First-principles data

PBE gives Ti4IrNi3 [P4/mmm] a density of states within about 0.2 eV of the Fermi energy of 1.264 states/eV per atom.